Within PET-OMat-S (machine-learned potential), InGaPSb (space group R3m) ([0001] axis strained uniaxially by +3.6%) is found to have a lowest optical phonon at the zone centre (negative if imaginary) of 33.93 cm⁻¹.

Within r²SCAN, TaFe<sub>2</sub>Ni (space group P4/mmm) (2.5 GPa) is found to have a lowest optical phonon at the zone centre (negative if imaginary) of 166.2 cm⁻¹.

Hf3TiIn (space group Imm2) was studied in HSE, where its lowest optical phonon at the zone centre (negative if imaginary) equals 37.00 cm⁻¹.

Within MACE-MPA-0 (machine-learned potential), La<sub>2</sub>Pd<sub>2</sub>O<sub>3</sub>N (space group Fmmm) is found to have a lowest optical phonon at the zone centre (negative if imaginary) of -222.3 cm⁻¹.

Within HSE, ScZrMo<sub>4</sub> (space group F-43m) is found to have a lowest optical phonon at the zone centre (negative if imaginary) of 179.7 cm⁻¹.

Within EAM (force field), Ti2AgCuAl2 (space group P-6m2) (remark: doubtful: it relaxed to a cell whose proportions differ from the given one's by over 8%) is found to have a lowest optical phonon at the zone centre (negative if imaginary) of -39.05 cm⁻¹.

Ru2NiPtO8 (space group Immm) (on the lattice of Ru2PdPtO8) was studied in GGA-PBEsol, where its lowest optical phonon at the zone centre (negative if imaginary) equals 160.4 cm⁻¹.

barium metaniobate (space group C2/m) was studied in HISS+SOC, where its lowest optical phonon at the zone centre (negative if imaginary) equals 90.28 cm⁻¹.

Within r²SCAN, Al<sub>5</sub>P<sub>3</sub>As<sub>2</sub> (space group R3m) ((0001) in-plane biaxial strain of -1.2%) is found to have a lowest optical phonon at the zone centre (negative if imaginary) of 59.84 cm⁻¹, a mean lattice thermal conductivity at 300 K of 56.03 W/(m K), a lattice thermal conductivity across the c axis at 300 K of 66.74 W/(m K), a lattice thermal conductivity along the c axis at 300 K of 34.63 W/(m K) and a mean lattice thermal conductivity at 300 K with a single isotope of each element of 56.03 W/(m K).

Pb<sub>2</sub>SnSTe<sub>2</sub> (space group P3m1) was studied in r²SCAN, where its lowest optical phonon at the zone centre (negative if imaginary) equals 14.83 cm⁻¹.

WAlO<sub>4</sub> (space group Cmmm) (ε<sub>biax</sub> = +2% in the (001) plane, all other strains zero) was studied in HSE, where its lowest optical phonon at the zone centre (negative if imaginary) equals 177.7 cm⁻¹.

Within GGA-PBEsol, Cs<sub>2</sub>BaCd<sub>2</sub>Se<sub>4</sub> (space group C2/m) ([100] axis strained uniaxially by +2.4%) is found to have a lowest optical phonon at the zone centre (negative if imaginary) of 33.49 cm⁻¹, a mean electronic relative permittivity of 5.162 and a long-wavelength refractive index (mean over directions) of 2.272.

CuSc<sub>2</sub>O (space group R3m) ((0001) in-plane biaxial strain of +1.5%) was studied in r²SCAN, where its lowest optical phonon at the zone centre (negative if imaginary) equals 146.1 cm⁻¹.

Within PET-MAD-S 1.6 (machine-learned potential), SrPtO3 (space group P63mc) (on the lattice of SrNiO3) is found to have a lowest optical phonon at the zone centre (negative if imaginary) of -32.11 cm⁻¹.

Ga4NP2Bi (space group R3m) was studied in r²SCAN, where its lowest optical phonon at the zone centre (negative if imaginary) equals 23.31 cm⁻¹.

Within r²SCAN+D3(BJ), PCl<sub>2</sub>Br (space group P1) (in the AsCl<sub>2</sub>Br lattice) is found to have a lowest optical phonon at the zone centre (negative if imaginary) of 46.06 cm⁻¹.

Within rigid-ion Morse (force field), NiCoO<sub>2</sub> (space group R-3m) (ε<sub>biax</sub> = +3.6% in the (0001) plane, all other strains zero) is found to have a lowest optical phonon at the zone centre (negative if imaginary) of -151.7 cm⁻¹.

Al<sub>3</sub>B<sub>3</sub>As<sub>4</sub>Sb<sub>2</sub> (space group P3m1) ((0001) in-plane biaxial strain of -0.75%) was studied in SG4, where its lowest optical phonon at the zone centre (negative if imaginary) equals 33.63 cm⁻¹.

Within r²SCAN, NiSi2 (space group Fm-3m) (+2% uniaxial strain along [110]) is found to have a lowest optical phonon at the zone centre (negative if imaginary) of 305.4 cm⁻¹, an electron-phonon coupling constant λ of 0.280 and an electrons' mean free path at 300 K of 13.85 nm.

YZrN2 (space group P4/mmm) was studied in GGA-PBEsol, where its lowest optical phonon at the zone centre (negative if imaginary) equals 202.5 cm⁻¹, its resistivity from phonons at 300 K (in the basal plane) equals 16.06 μΩ cm, its resistivity from phonons at 300 K (along c) equals 14.94 μΩ cm, its electron-phonon coupling constant λ equals 0.504 and its electrons' mean free path at 300 K equals 7.848 nm.

Within rVV10, tellurium (space group P3<sub>2</sub>21) is found to have a lowest optical phonon at the zone centre (negative if imaginary) of -30.04 cm⁻¹.

CaF2 (space group Fm-3m) was studied in GGA-PBEsol, where its lowest optical phonon at the zone centre (negative if imaginary) equals 248.9 cm⁻¹, its mean lattice thermal conductivity at 300 K equals 8.768 W/(m K) and its mean lattice thermal conductivity at 300 K with a single isotope of each element equals 8.807 W/(m K). As measured, it has a thermal conductivity of 10 W/(m K) (fluorite, 273 K).

Within r²SCAN, CuInSiS4 (space group I-4) is found to have a lowest optical phonon at the zone centre (negative if imaginary) of 84.49 cm⁻¹, a mean electronic relative permittivity of 6.220, a mean lattice thermal conductivity at 300 K of 7.547 W/(m K), a lattice thermal conductivity across the c axis at 300 K of 6.782 W/(m K), a lattice thermal conductivity along the c axis at 300 K of 9.076 W/(m K) and a mean lattice thermal conductivity at 300 K with a single isotope of each element of 7.596 W/(m K).

Zr<sub>2</sub>PdSb<sub>3</sub> (space group P-4m2) ((001) in-plane biaxial strain of +1.5%) was studied in GGA-PBEsol, where its lowest optical phonon at the zone centre (negative if imaginary) equals 59.64 cm⁻¹.